Calculated properties

HSE06 hybrid DFT predicts that a neutral Ir vacancy (next to 10 Ir and 2 Nb) in tetragonal NbIr$_{8}$ (I4/mmm, tetragonal) (27-atom host supercell, Nb-rich regime) (remark: doubtful: it includes the strain energy of another functional's geometry) has a formation energy of 2.42 eV.

HISS gives the (110) surface of Ti2V2GaS8 (Imm2) (14.5 Å film) a maximum local spin moment of 2.292 μ_B.

rMS-RPBEl predicts that a nanosheet of rhombohedral GeRhTe$_{3}$ (R-3, rhombohedral) (1 monolayer) has an IP of 4.68 eV.

HSE06 hybrid DFT predicts that substitutional P on the O site (4-fold site) in monoclinic Ba$_{2}$LaTaO$_{6}$ (C2/m, monoclinic) (sublattice concentration 1/24) has a computed max. energy gap near E$_{F}$ of 1.986 eV, a computed electronic gap between occupied and empty levels of 1.986 eV, a total magnetization of the cell of 1 μ_B and a maximum local spin moment of 0.310 μ_B.

r2SCAN meta-GGA predicts that substitutional Y on the Sc site in tetragonal ScTiCo$_{2}$ (P4/mmm, tetragonal) (sublattice concentration 1/8) (remark: doubtful) has a density of states within about 0.4 eV of the Fermi energy of 0.408 states/eV per atom, a spin polarisation in the vicinity of the Fermi level of 55.02 %, a total magnetization of the cell of 9.094 μ_B and a maximum local spin moment of 1.262 μ_B.

EAM (force field) predicts that a (110)-oriented surface of tetragonal Ag$_{3}$Cu$_{7}$ (P4/mmm, tetragonal) (t$_{film}$ = 6.0 Å) has a γ$_{surf}$ of 1.14 J/m².

r2SCAN+D3(BJ)-ATM predicts that the (010) surface of BaCaSi (Pnma) (12.5 Å film) has a γ$_{surf}$ of 0.83 J/m².

SG4 predicts that Sb substituting for Te in Cu3NiTe4 (P-43m) (1 in 16) (remark: doubtful: it includes the strain energy of another functional's geometry) has a substitution energy of 0.43 eV.

DFT (PBEsol) predicts that substitutional Si on the Al site (next to 4 Al and 8 Ti) in tetragonal Ti$_{3}$TaAl$_{4}$ (P4/mmm, tetragonal) (sublattice concentration 1/16) has a substitution energy of -0.57 eV.

HSE03+SOC gives a (110)-oriented surface of tetragonal TaRh$_{2}$Ga (P4/mmm, tetragonal) (t$_{film}$ = 6.1 Å) a computed VBM–CBM gap of 0.00 eV.

DFT (PBEsol) predicts that monoclinic RbCuCl$_{3}$ (C2/c, monoclinic) has a cell parameter a of 11.96 Å, a b-axis lattice constant of 6.844 Å and a unit-cell edge length c of 12.28 Å.

HSE06 hybrid DFT gives substitutional Mg on the W site in inverse trirutile WV$_{2}$O$_{6}$ (sublattice concentration 1/4) a total magnetization of the cell of 12 μ_B and a maximum local spin moment of 1.600 μ_B.

DFT (PBEsol) predicts that tetragonal FeRh$_{2}$Ge (I4/mmm, tetragonal) has a minimum optical phonon frequency ω$_{min}$ at the Γ point (imaginary modes negative) of 105.9 cm⁻¹.

HSE06 hybrid DFT gives neutral antisite Pt on the Si sublattice (next to 2 Pt and 1 Si) in monoclinic La$_{3}$Pt$_{2}$Si$_{4}$ (C2/m, monoclinic) (27-atom simulation cell) a density of states within about 0.4 eV of the Fermi energy of 0.431 states/eV per atom.

MS-PBEl gives a (110)-oriented surface of orthorhombic RhSn$_{4}$ (Ccce, orthorhombic) (t$_{film}$ = 11.1 Å) (remark: doubtful: it includes the strain energy of another functional's geometry) a γ$_{surf}$ of 0.74 J/m².

DFT (PBEsol) predicts that a (101) film of Ti3Ir2Pt (about 11 Å thick ({301} on the underlying tetragonal axes), with Ni for the outermost Ir) has an electron work function of 4.38 eV.